Calculated properties

r2SCAN+rVV10 gives a surface In atom (bonded to 5 O, and to N of the adsorbate; 0.9 Å below the adsorbate-free surface's top heavy atom) beside intact adsorbed aniline on pristine bixbyite-type In2O3(111) (adsorbed at an areal density of 0.56/nm²) a shortest In–O bond length of 2.15 Å, a maximum bond distance r_max(In–O) of 2.18 Å and an In–N(ads) bond length of 2.43 Å.